Relaxed structures from a DFT study of these cases:
- an O vacancy with added S near the interface of amorphous Al2O3 on amorphous InGaZnO4
- an O vacancy near the interface of amorphous Al2O3 on amorphous InGaZnO4

They can include metastable forms and reference structures, such as a clean host or a free molecule. Learned potentials proposed many of the starting structures, and made any amorphous part.

A periodic cell (Al52Ga20In20O157SZn20, charge +4), relaxed in HSE06:
270
Lattice="11 0 0 0 11 0 0 0 25.6374" pbc="T T T"
O 0.211 9.998 0.178
In 2.546 3.865 0.378
Zn 3.566 0.509 0.666
Zn 6.003 10.037 0.791
O 5.721 2.989 0.994
In 9.303 9.038 1.035
Ga 5.686 4.89 1.122
O 3.92 5.424 1.12
In 3.231 7.4 1.139
In 10.983 6.084 1.177
O 1.237 7.808 1.165
O 9.289 4.174 1.301
Zn 10.934 3.057 1.495
O 0.018 1.16 1.596
O 3.013 2.179 1.612
O 3.311 9.672 1.6
Zn 1.431 9.793 1.711
S 5.978 7.749 1.925
O 5.433 0.181 2.2
O 1.018 4.515 2.171
Ga 5.918 1.914 2.431
O 9.864 7.328 2.524
O 8.902 10.364 2.591
O 6.654 4.94 2.708
O 4.635 7.637 2.863
O 7.169 7.791 2.891
Zn 8.272 3.615 3.035
Ga 10.404 0.303 3.107
O 7.57 1.861 3.194
Ga 3.009 2.035 3.43
O 0.513 9.74 3.414
Zn 8.384 6.33 3.515
In 4.237 9.951 3.522
O 1.595 6.78 3.583
O 4.842 2.528 3.847
Ga 0.138 7.894 3.801
Ga 1.611 4.912 3.892
O 2.866 0.377 4.143
Zn 5.317 4.681 4.06
O 9.26 4.68 4.248
In 7.664 10.987 4.24
O 1.82 3.046 4.336
O 3.491 5.07 4.507
Zn 3.376 6.99 4.507
O 10.323 1.261 4.65
O 6 9.768 4.575
Zn 1.621 10.124 5.014
O 3.126 8.81 5.051
O 7.992 6.853 5.425
Zn 0.189 2.88 5.507
In 6.401 8.071 5.534
Ga 5.676 2.393 5.599
O 6.309 4.134 5.64
O 10.872 7.999 5.583
O 0.998 4.937 5.736
O 8.814 10.035 5.734
O 6.867 1.081 5.926
In 8.546 4.794 6.159
O 4.884 6.866 6.188
In 2.828 3.956 6.306
O 4.123 2.23 6.567
In 9.88 0.584 6.667
Zn 0.505 6.497 6.706
O 0.956 10.696 6.748
In 9.105 8.193 6.758
O 9.698 2.784 6.974
Zn 2.716 0.889 7.093
O 1.471 2.528 7.121
In 3.717 8.343 7.072
O 4.239 10.386 7.306
Zn 5.691 5.313 7.402
O 9.699 6.187 7.471
O 7.012 8.741 7.548
In 6.509 10.879 7.626
O 1.781 7.713 7.68
O 4.011 4.438 7.938
O 7.499 4.498 7.921
Ga 0.887 9.348 8.004
O 8.514 0.452 8.294
O 10.179 8.913 8.516
O 6.08 1.887 8.598
In 8.098 2.586 8.558
Ga 4.412 2.703 8.564
In 0.286 3.081 8.752
O 3.371 1.151 9.102
Zn 8.707 5.526 9.089
O 4.208 8.375 9.128
O 5.856 6.16 9.227
Ga 3.977 10.267 9.216
O 0.009 1.052 9.267
O 2.011 9.782 9.413
In 6.322 8.161 9.566
O 9.538 3.813 9.683
Zn 2.239 7.657 9.721
O 5.845 10.366 9.712
O 1.662 3.918 10.04
Zn 1.675 0.586 10.069
Ga 9.99 7.928 10.125
O 8.299 7.119 10.172
In 9.456 0.22 10.344
O 4.514 3.458 10.365
Ga 4.699 5.319 10.351
Zn 6.122 1.247 10.53
O 0.473 6.944 10.46
O 8.003 1.723 10.597
O 3.209 6.408 10.806
Ga 2.88 3.057 11.202
O 9.736 9.38 11.251
In 1.183 5.312 11.649
O 2.198 1.436 11.675
In 9.189 3.008 11.727
O 3.413 9.364 11.842
O 5.455 5.93 12.016
Zn 7.516 6.36 11.97
Ga 4.248 7.522 11.989
O 5.907 8.486 11.999
O 5.287 1.194 12.234
O 10.118 0.988 12.289
O 0.031 3.565 12.365
O 8.192 4.657 12.467
Zn 4.996 10.325 12.467
O 2.815 4.224 12.593
Ga 0.852 1.281 12.891
Ga 9.796 8.969 13.051
O 8.311 7.798 13.235
Ga 2.265 9.109 13.276
Zn 4.392 4.867 13.404
O 0.522 8.28 13.406
O 3.239 7.367 13.5
O 0.497 5.593 13.642
Ga 6.014 2.011 13.67
O 7.885 2.196 13.727
Ga 6.69 8.459 13.783
O 1.467 10.755 13.789
O 5.918 3.814 13.994
Al 0.008 3.965 14.142
Al 7.75 4.104 14.082
O 6.253 10.2 14.122
O 0.513 2.199 14.443
O 9.516 10.044 14.519
Al 0.623 6.98 14.619
In 9.379 1.151 14.81
O 9.374 3.834 14.934
O 7.439 5.597 15.096
O 3.011 9.232 15.111
O 5.712 7.618 15.236
O 4.094 5.679 15.32
Al 3.59 7.506 15.294
O 5.361 1.479 15.367
Al 1.81 10.448 15.516
O 10.192 7.272 15.588
O 1.94 6.743 15.733
Al 6.209 10.966 15.704
O 3.012 3.324 15.757
Al 5.783 5.721 15.833
O 0.659 4.201 15.947
Al 2.413 4.99 16.004
Al 8.65 6.516 16.045
Al 9.795 9.015 15.952
Al 1.327 2.454 16.112
O 7.86 0.378 16.23
O 2.16 0.921 16.32
O 8.172 8.282 16.313
Al 4.571 2.765 16.376
O 0.401 9.697 16.373
O 10.437 1.893 16.672
Al 9.756 3.61 16.735
O 5.694 4.131 16.785
O 5.525 9.782 16.83
Al 6.503 8.23 16.891
O 8.052 2.916 17.338
O 8.951 5.218 17.259
O 3.916 7.663 17.258
O 6.623 6.415 17.398
Al 7.223 4.434 17.636
Al 7.939 1.236 17.765
O 2.372 5.179 17.78
Al 4.166 9.291 17.823
O 4.241 1.921 17.886
O 2.718 10.14 17.854
O 1.518 2.558 18.046
Al 2.599 1.015 18.136
Al 0.941 9.588 18.08
Al 2.627 6.847 18.185
O 10.361 3.613 18.548
O 1.277 7.897 18.5
O 6.485 0.631 18.599
Al 10.851 1.798 18.636
Al 1.195 4.239 18.748
O 6.766 8.552 18.667
O 10.191 9.139 18.662
O 0.832 0.209 18.847
O 9.252 0.853 18.875
Al 7.223 6.855 19.154
Al 9.469 5.084 19.279
O 8.976 6.847 19.284
Al 5.061 1.57 19.43
O 7.351 4.856 19.366
O 0.244 5.704 19.44
Al 10.681 7.499 19.359
Al 6.422 10.11 19.578
O 4.653 9.302 19.719
Al 9.446 10.315 19.715
O 3.47 6.641 19.764
O 3.367 0.873 19.89
O 2.159 4.051 20.27
O 0.472 1.936 20.44
O 5.874 2.869 20.421
O 6.028 6.615 20.499
O 7.915 9.929 20.517
Al 4.625 7.673 20.598
Al 0.958 0.205 20.707
Al 6.106 4.712 20.781
O 2.069 9.706 20.845
O 5.658 0.333 20.852
Al 3.742 10.464 20.93
O 9.579 4.803 21.038
Al 2.959 5.439 20.958
O 10.962 7.646 21.091
O 10.37 10.507 21.158
Al 1.445 2.929 21.45
Al 0.096 5.786 21.61
Al 6.549 1.713 21.718
O 4.419 4.742 21.728
Al 1.567 8.184 21.779
O 1.847 6.365 21.904
O 8.253 2.275 22.068
O 3.741 8.133 22.054
Al 7.839 9.791 22.249
Al 8.711 3.975 22.251
O 7.089 4.754 22.311
O 1.117 0.455 22.508
O 2.818 2.391 22.47
O 0.645 4.065 22.453
O 6.351 9.063 22.736
O 3.92 10.826 22.716
Al 4.19 3.39 22.88
Al 10.708 10.314 22.915
O 7.212 0.303 23.042
O 5.626 2.397 23.059
O 9.232 9.161 23.08
O 10.404 6.046 23.244
Al 2.576 0.824 23.321
O 0.801 8.884 23.313
Al 5.458 10.574 23.612
Al 8.503 1.443 23.672
Al 6.707 5.724 23.715
Al 9.554 7.482 23.665
Al 4.07 7.951 23.766
O 9.33 3.813 23.934
O 7.87 7.017 23.862
O 5.384 6.801 24.034
O 10.011 0.619 24.086
Al 0.094 4.349 24.08
Al 6.628 8.225 24.325
O 4.121 3.482 24.635
O 5.052 9.159 24.729
O 2.685 7.85 24.783
Al 5.671 2.368 24.921
O 2.12 0.634 24.979
O 7.559 2.145 24.994
Al 0.95 8.412 25.045
O 5.192 0.655 25.061
O 0.521 2.782 25.195
O 6.832 4.86 25.244
O 1.095 5.257 25.237
O 10.223 7.64 25.316
Al 0.366 0.913 25.402
Ga 8.305 3.75 25.483
O 7.522 9.126 25.607

A periodic cell (Al52Ga20In20O158Zn20), relaxed in r2SCAN:
270
Lattice="11 0 0 0 11 0 0 0 25.6374" pbc="T T T"
O 0.294 9.937 0.033
In 2.668 4.105 0.461
Zn 3.484 0.603 0.692
O 6.17 7.253 0.787
Zn 6.439 10.689 0.841
O 5.621 3.173 1.105
Ga 5.733 5.224 1.091
O 3.945 5.615 1.075
In 0.006 6.038 1.127
O 1.327 7.747 1.148
In 3.487 7.705 1.057
In 8.962 8.701 1.079
O 9.167 4.734 1.267
O 0.026 0.922 1.662
O 2.838 2.235 1.724
Zn 1.292 9.693 1.718
O 3.198 9.911 1.657
O 7.103 7.722 1.837
Zn 0.671 2.688 1.869
O 1.135 4.539 2.126
O 5.601 0.226 2.442
Ga 5.904 2.093 2.511
O 9.784 7.242 2.498
O 8.715 10.207 2.529
O 6.43 5.329 2.821
Zn 8.502 5.669 2.971
O 4.305 7.746 3.004
Ga 10.228 0.086 3.098
O 7.573 1.796 3.154
O 0.442 9.671 3.485
Ga 2.947 2.041 3.582
In 4.15 9.89 3.571
Zn 8.958 2.778 3.829
O 1.309 6.733 3.752
O 4.75 2.616 3.893
In 6.215 7.368 3.893
Ga 10.876 7.861 3.882
Ga 1.45 4.891 3.978
Zn 5.12 4.718 4.135
In 7.344 10.83 4.122
O 1.468 2.968 4.154
O 9.505 4.473 4.285
O 2.908 0.422 4.41
O 10.128 1.313 4.469
Zn 3.115 7.063 4.474
O 3.294 5.062 4.617
O 5.921 9.356 4.643
O 7.998 6.824 4.833
Zn 1.583 10.027 5.109
O 3.1 8.827 5.24
O 6.423 4.107 5.45
O 8.716 10.098 5.534
Ga 5.67 2.454 5.621
Zn 0.224 3 5.683
O 10.643 8.111 5.652
O 6.744 1.034 5.806
O 0.917 4.955 5.904
O 5.205 6.709 5.853
In 8.376 4.99 5.976
In 8.63 8.209 6.415
In 9.848 0.536 6.504
O 4.154 2.498 6.643
In 2.822 4.275 6.607
In 4.737 8.581 6.644
Zn 0.269 6.587 6.745
O 0.878 10.761 6.769
Zn 2.798 0.984 6.965
O 9.791 2.675 7
O 1.582 2.596 7.151
O 4.38 10.627 7.205
Zn 5.766 5.525 7.366
O 9.366 6.387 7.356
O 6.891 8.834 7.579
In 6.537 10.983 7.636
O 1.563 7.665 7.683
O 7.467 4.491 7.816
Ga 0.859 9.334 7.986
O 8.536 0.49 8.186
O 4.158 4.625 8.167
In 8.18 2.64 8.539
O 6.163 1.939 8.623
Ga 4.485 2.747 8.607
In 0.312 3.072 8.769
O 4.326 8.4 8.786
O 10.172 9.206 8.784
Zn 8.538 5.639 9.03
O 3.387 1.237 9.094
Ga 3.977 10.287 9.054
O 6.077 6.216 9.263
O 2.112 9.837 9.32
Zn 2.479 7.623 9.377
O 9.545 3.933 9.637
In 6.386 8.269 9.635
O 0.026 1.227 9.693
O 5.763 10.442 9.8
O 1.773 3.89 10.003
Zn 1.754 0.556 10.121
In 9.443 10.987 10.094
Ga 4.802 5.323 10.248
Ga 10.097 7.985 10.222
O 8.405 7.165 10.271
O 4.65 3.441 10.424
O 0.631 7.059 10.462
Zn 6.219 1.303 10.576
O 8.153 1.635 10.604
O 3.329 6.479 10.673
Ga 2.979 3.017 11.189
In 1.397 5.432 11.473
O 9.884 9.415 11.455
In 9.346 3.043 11.652
O 2.247 1.439 11.757
Zn 7.573 6.288 11.939
O 3.415 9.339 11.86
O 5.493 5.954 11.986
Ga 4.289 7.529 11.976
O 5.939 8.525 11.984
O 5.285 1.239 12.251
O 10.915 4.231 12.363
O 8.082 4.517 12.413
Zn 5.027 10.35 12.365
O 2.88 4.293 12.488
O 10.156 1.288 12.731
Ga 0.981 1.268 13.057
Ga 9.854 8.823 13.191
O 8.333 7.687 13.279
Ga 2.286 9.031 13.294
Zn 4.41 4.935 13.37
O 3.292 7.323 13.518
O 0.586 8.066 13.527
Ga 5.939 2.059 13.725
Ga 6.731 8.449 13.764
O 1.417 10.663 13.845
O 7.78 2.206 13.928
O 5.868 3.866 14.055
Al 0.112 4.05 14.095
Al 7.781 4.061 14.088
O 6.295 10.198 14.083
O 0.948 2.526 14.378
O 1.222 5.367 14.417
O 9.539 9.886 14.643
In 9.308 1.012 14.746
O 9.501 3.936 14.885
Al 0.766 6.968 14.921
O 7.455 5.55 15.095
O 3.134 9.261 15.076
O 5.724 7.611 15.204
O 4.099 5.692 15.314
Al 3.746 7.55 15.32
O 5.303 1.444 15.4
Al 1.888 10.402 15.56
Al 6.2 10.939 15.673
O 3.007 3.326 15.82
Al 5.795 5.621 15.82
O 10.239 7.185 15.751
Al 2.409 5.013 15.909
Al 8.644 6.439 16.097
O 2.094 6.98 16.073
O 7.846 0.253 16.25
Al 1.346 2.432 16.153
Al 9.808 8.955 16.169
O 2.204 0.901 16.326
O 8.16 8.195 16.346
O 10.434 1.776 16.439
Al 4.538 2.734 16.427
O 0.496 9.615 16.383
O 0.593 4.105 16.513
Al 9.789 3.501 16.715
O 5.684 4.073 16.809
O 5.543 9.782 16.819
Al 6.468 8.187 16.899
O 8.019 2.789 17.269
O 8.88 5.09 17.27
O 4.114 7.684 17.324
O 6.604 6.377 17.384
Al 7.214 4.302 17.66
O 2.573 5.129 17.733
Al 7.947 1.13 17.765
O 2.768 10.128 17.849
O 4.257 1.89 17.948
Al 4.24 9.313 17.887
Al 2.638 6.852 18.004
O 1.492 2.425 18.134
Al 0.998 9.56 18.09
Al 2.624 0.98 18.181
Al 1.129 4.249 18.395
O 1.345 7.924 18.549
O 10.126 9.054 18.499
O 10.215 3.392 18.579
O 6.499 0.581 18.654
O 6.783 8.545 18.678
Al 10.85 1.724 18.802
O 0.116 5.695 18.805
O 0.835 0.124 18.908
O 9.264 0.713 18.871
Al 7.195 6.811 19.133
Al 9.476 5.006 19.169
Al 10.687 7.38 19.201
O 8.932 6.792 19.291
O 7.313 4.793 19.367
Al 5.085 1.53 19.499
O 3.366 6.656 19.739
Al 6.442 10.076 19.654
Al 9.419 10.157 19.724
O 4.678 9.3 19.753
O 3.383 0.829 19.941
O 1.863 4.158 20.213
O 5.878 2.845 20.471
O 5.974 6.593 20.457
Al 4.565 7.632 20.544
O 0.423 1.82 20.552
O 7.9 9.854 20.63
Al 0.967 0.104 20.766
Al 6.106 4.693 20.794
O 5.671 0.321 20.918
O 9.775 4.704 20.898
Al 2.871 5.417 20.884
O 0.055 7.457 20.929
O 2.106 9.667 20.865
Al 3.779 10.439 21.012
O 10.407 10.324 21.132
Al 1.325 2.986 21.422
O 4.349 4.703 21.65
Al 0.062 5.752 21.743
Al 1.574 8.111 21.735
Al 6.591 1.757 21.816
O 1.827 6.267 22.012
O 3.711 8.139 22.003
O 8.253 2.47 22.136
Al 8.854 4.228 22.323
O 7.153 4.92 22.279
O 2.737 2.415 22.419
Al 7.729 9.826 22.401
O 1.099 0.324 22.565
O 0.534 3.987 22.6
O 3.919 10.876 22.795
Al 4.124 3.403 22.875
Al 10.658 10.223 22.942
O 9.846 5.975 23.01
O 6.255 9.127 22.97
O 7.231 0.428 23.073
O 5.622 2.506 23.113
O 9.163 9.132 23.099
O 0.707 8.724 23.236
Al 2.53 0.856 23.325
Al 8.552 1.625 23.734
Al 6.652 5.796 23.717
Al 9.379 7.473 23.718
Al 4.025 7.977 23.717
Al 5.398 10.575 23.794
O 9.342 3.663 24.049
O 5.255 6.773 23.995
O 9.986 0.614 24.061
O 7.732 7.098 24.165
Al 0.13 3.909 24.294
O 4.031 3.493 24.635
O 2.632 7.816 24.702
Al 6.428 8.218 24.735
O 4.838 9.169 24.869
O 2.121 0.717 24.983
Al 5.694 2.577 24.993
Al 0.938 8.352 25.02
O 6.683 4.689 25.106
O 1.039 5.15 25.133
O 5.226 0.781 25.189
O 7.57 2.169 25.165
O 10.21 7.576 25.288
Al 0.318 0.768 25.427
O 0.413 2.598 25.419
O 7.47 9.524 25.474
Ga 8.305 3.83 25.618
